Calculations on MgZnSeS (R3m) with r²SCAN+U, scaled to measurement yield an energy of Mn²⁺'s emission from r2SCAN+U of 2.31 eV.
With DFT-r2SCAN, we obtain for double perovskite Ba2ZnMoO6 a net magnetic moment of 0.0 μB/atom.
Calculations on the (10-11) face of Zr2HgN (zirconium mercury nitride) (P63/mmc) with DFT-r2SCAN yield a surface energy of 1.7 J/m2.
With DFT-r2SCAN, we obtain for Ag16Mg8Ge7SiO32 (I-4) a theoretical band gap of 0.8 eV.